Computed values

HfPtS4 [P2/m], +1.6% uniaxial strain along [001], other dimensions held / GW (G0W0@PBE) (remark: doubtful: the step to a band edge, which was taken from another method's bands, may not hold here) / computed VBM–CBM gap 1.3 eV